Calculated properties

compound & space group & case & method & remark & a$_{iso}$(²⁷Al) [MHz] & ²⁷Al anisotropic hyperfine constant b (A∥ = a + 2b) [MHz] \\
\hline
wurtzite AlN & P63mc & Ge on Al's site next to a vacancy of N, charge -1, spin 1/2, about Cs symmetry, nucleus: Al with 4 N at 1.89 to 1.90 Å, 3.27 Å from the atom with the most spin, mean of 2 alike & DFT-HSE06 & this charge is never the stable one; the isotropic part lacks core polarization & 17.5 & 1.17 \\
sapphire (Al$_2$O$_3$) & - & C–Ge complex (CAl–GeAl), charge -1, spin 1/2, about C3 symmetry, nucleus: Al with 6 O at 1.89 to 1.94 Å, 2.95 Å from the atom with the most spin & DFT-HSE06 & this charge is never the stable one; the isotropic part lacks core polarization & -11.4 & 1.16 \\